Calculated properties

LAK on r²SCAN geometries gives an O atom (bonded to 1 In, 1 Ga and 1 Zn; to 2 In, 1 Ga and 1 Zn without the defect; 3.13 Å from the defect) at an O vacancy (charge +2; the missing O was bonded to 1 Ga and 2 Zn; nearest metals Ga at 2.0 Å, Zn at 2.1 Å, Zn at 2.7 Å, Ga at 3.1 Å and Ga at 3.1 Å) in amorphous InGaZnO4 generated with a cooling rate of 3 K/ps (remark: such values missed their lab check; a learned potential made the glass; the structure isn't a minimum in HSE06; includes a lasting rearrangement of the glass) a ¹⁷O quadrupole coupling constant (C_Q) of -3.77 MHz.